DFT results

DFT-r2SCAN run on phenacite-type germanium nitride, Ni_Ge center, Ni doping level: 4.17% finished: calculated largest gap near EF = 0.956 eV, calculated occupied-unoccupied gap = 0.272 eV
DFT-PBEsol run on ordered MgSn0.5Ge0.5N2 in Pc finished: average volume per atom = 12.8 A^3/atom